{"formula": "tantalum pentoxide (Ta2O5)", "sg": "C2/m, #12", "xc": "PBEsol", "Voigt–Reuss–Hill shear modulus [GPa]": 24.39, "isotropic Young's modulus in the Voigt–Reuss–Hill (VRH) scheme [GPa]": 65.24, "Poisson's ratio from the Hill-averaged bulk and shear moduli": 0.337, "longitudinal sound velocity vl (polycrystalline) [km s⁻¹]": 4.120, "transverse wave speed cT in a polycrystalline solid [km s⁻¹]": 2.042, "ΘD (elastic) [K]": 260.8, "experiment": "Ta2O5 (phase not stated): shear modulus = 58 GPa (effective C44 of textured sputtered film, surface acoustic waves), Young's modulus = 133 GPa (film, dual ion beam sputtered), Poisson's ratio = 0.29 (film), longitudinal speed of sound = 4.8 km/s (textured sputtered film, surface acoustic waves), transverse speed of sound = 2.6 km/s (textured sputtered film, surface acoustic waves)"}
{"formula": "Cd2S3Se2Zn3", "sg": "Imm2, #44", "xc": "Stillinger-Weber (force field)", "Voigt–Reuss–Hill shear modulus [GPa]": 32.62, "isotropic Young's modulus in the Voigt–Reuss–Hill (VRH) scheme [GPa]": 84.54, "Poisson's ratio from the Hill-averaged bulk and shear moduli": 0.296, "longitudinal sound velocity vl (polycrystalline) [km s⁻¹]": 4.794, "transverse wave speed cT in a polycrystalline solid [km s⁻¹]": 2.582, "ΘD (elastic) [K]": 302.1}
{"formula": "Sr3Au2Sn", "sg": "P4/mmm", "xc": "PET-OMat-S (machine-learned potential)", "Voigt–Reuss–Hill shear modulus [GPa]": 14.11, "isotropic Young's modulus in the Voigt–Reuss–Hill (VRH) scheme [GPa]": 37.22, "single-crystal elastic constant C11 [GPa]": 46.03, "single-crystal elastic constant C12 [GPa]": 34.86, "single-crystal elastic constant C13 [GPa]": 22.60, "single-crystal elastic constant C33 [GPa]": 55.81}
{"formula": "Pt2Rh7", "sg": "P-31m, #162", "xc": "PET-MAD-S 1.6 (machine-learned potential)", "Voigt–Reuss–Hill shear modulus [GPa]": 131.2, "isotropic Young's modulus in the Voigt–Reuss–Hill (VRH) scheme [GPa]": 333.8, "single-crystal elastic constant C11 [GPa]": 430.0, "single-crystal elastic constant C12 [GPa]": 160.9, "single-crystal elastic constant C13 [GPa]": 139.7, "single-crystal elastic constant C33 [GPa]": 454.5}
{"formula": "YRhZn3Cd", "sg": "R3m", "xc": "SOGGA", "Voigt–Reuss–Hill shear modulus [GPa]": 60.64, "isotropic Young's modulus in the Voigt–Reuss–Hill (VRH) scheme [GPa]": 154.2, "highest Γ-point phonon frequency of the simulation cell [cm^-1]": 304.6, "enthalpy of mixing ΔH_mix from the F-43m end members YRhZn4 and YRhCd4 [meV/atom]": 32.34, "Poisson's ratio from the Hill-averaged bulk and shear moduli": 0.271, "longitudinal sound velocity vl (polycrystalline) [km s⁻¹]": 4.751}
{"formula": "HgMg2Te4Zn", "sg": "Pmm2, #25", "xc": "PET-OMat-S (machine-learned potential)", "Voigt–Reuss–Hill shear modulus [GPa]": 14.27, "isotropic Young's modulus in the Voigt–Reuss–Hill (VRH) scheme [GPa]": 37.75, "highest Γ-point phonon frequency of the simulation cell [cm^-1]": 250.7, "enthalpy of mixing ΔH_mix from the Pmm2 end members HgZn3Te4 and HgMg3Te4 [meV/atom]": 6.791, "Poisson's ratio from the Hill-averaged bulk and shear moduli": 0.323, "longitudinal sound velocity vl (polycrystalline) [km s⁻¹]": 3.281}
{"formula": "Cu4NiPt4", "sg": "I4/mmm, #139", "xc": "EAM (force field)", "Voigt–Reuss–Hill shear modulus [GPa]": 48.47, "isotropic Young's modulus in the Voigt–Reuss–Hill (VRH) scheme [GPa]": 133.8, "single-crystal elastic constant C11 [GPa]": 273.7, "single-crystal elastic constant C12 [GPa]": 116.9, "single-crystal elastic constant C13 [GPa]": 168.0, "single-crystal elastic constant C33 [GPa]": 217.4}
{"formula": "Ni5PdPt2", "sg": "R3m, #160", "xc": "EAM (force field)", "Voigt–Reuss–Hill shear modulus [GPa]": 57.51, "isotropic Young's modulus in the Voigt–Reuss–Hill (VRH) scheme [GPa]": 155.5, "single-crystal elastic constant C11 [GPa]": 270.5, "single-crystal elastic constant C12 [GPa]": 141.5, "single-crystal elastic constant C13 [GPa]": 119.3, "single-crystal elastic constant C33 [GPa]": 277.0}